crystal & symmetry & case & method & remark & result & observed \\
\hline
triclinic PbHg2MgTeS3 & P1, #1 & - & DFT (PBEsol) & - & mean electronic relative permittivity 8.592; long-wavelength refractive index (mean over directions) 2.931 & - \\
cubic C & Fd-3m, #227 & - & r²SCAN+D4 & - & mean electronic relative permittivity 5.771; long-wavelength refractive index (mean over directions) 2.402; birefringence (extraordinary less ordinary index) 0.000 & electronic permittivity = 5.7 (diamond), refractive index = 2.417 (diamond, average index); C (graphite, P63/mmc): size of the birefringence = 0.5 (single crystal) \\
triclinic KYIn2I3Cl3 & P1, #1 & - & DFT (PBEsol) & - & mean electronic relative permittivity 4.299; long-wavelength refractive index (mean over directions) 2.073 & - \\
triclinic Zn6Se2TeS3 & P1, #1 & - & r2SCAN meta-GGA & - & mean electronic relative permittivity 6.209; long-wavelength refractive index (mean over directions) 2.492 & - \\
SrGa2H6 & R3m & - & GAM & - & mean electronic relative permittivity 3.953; long-wavelength refractive index (mean over directions) 1.988; birefringence (extraordinary less ordinary index) -0.106 & - \\
trigonal RbHgScF6 & P312, #149 & - & DFT-LDA & - & mean electronic relative permittivity 2.285; long-wavelength refractive index (mean over directions) 1.512; birefringence (extraordinary less ordinary index) -0.129 & - \\
trigonal InSbTeO6 & P312, #149 & - & DFT (PBEsol) & doubtful & mean electronic relative permittivity 5.702; long-wavelength refractive index (mean over directions) 2.388 & - \\
monoclinic Mg2Nb2S7 & C2/m, #12 & - & DFT (PBEsol) & doubtful & mean electronic relative permittivity 11.08; long-wavelength refractive index (mean over directions) 3.329 & - \\
rhombohedral LiAl2BiO6 & R3, #146 & - & DFT (PBEsol) & doubtful & mean electronic relative permittivity 4.951; long-wavelength refractive index (mean over directions) 2.225 & - \\
BaAlBSnO6 & R3 & - & DFT (PBEsol) & - & mean electronic relative permittivity 3.392; long-wavelength refractive index (mean over directions) 1.842; birefringence (extraordinary less ordinary index) -0.122 & - \\
BaSiClF5 & I4mm & - & r2SCAN meta-GGA & - & mean electronic relative permittivity 1.937; long-wavelength refractive index (mean over directions) 1.392; birefringence (extraordinary less ordinary index) 0.064 & - \\
tetragonal Be2Zn3S4Se & I-4m2, #119 & +1.2% shear strain between [100] and [001] & r²SCAN+D3(BJ)-ATM & - & mean electronic relative permittivity 5.372; long-wavelength refractive index (mean over directions) 2.318 & - \\
KNaCdTe2 & I-4m2 & - & DFT (PBEsol) & doubtful & mean electronic relative permittivity 6.715; long-wavelength refractive index (mean over directions) 2.591 & - \\
tetragonal Cs2TeCl4IBr & I4mm, #107 & - & DFT (PBEsol) & - & mean electronic relative permittivity 3.916; long-wavelength refractive index (mean over directions) 1.979; birefringence (extraordinary less ordinary index) 0.178 & - \\
cubic LiScC & F-43m, #216 & +2% uniaxial strain along [111], other dimensions held & DFT (PBEsol) & doubtful & mean electronic relative permittivity 11.47; long-wavelength refractive index (mean over directions) 3.387 & - \\
Cu2ZnSiS4 & Pmn21 & at 10 GPa & r²SCAN+D3(BJ)-ATM & - & mean electronic relative permittivity 6.867; long-wavelength refractive index (mean over directions) 2.620 & - \\